Simulation summary

1. SnHf₂SiO₈ (I-4m2, No. 119): PBEsol me* 0.53 m₀
2. wurtzite zinc monoxide (P6₃mc, No. 186), -1% uniaxial deformation along [1-100]: LDA lowest zone-center optical phonon frequency (negative if imaginary) 88.70 cm-1